DFT results

gaseous GeH2I, name: iodogermyl radical by ωB97M-V//ωB97X-D3(BJ) (remark: not checked against measurements; probably a little low, as the bonds to iodine come out too short) → vertical EA 1.70 eV, VDE of the anion 3.06 eV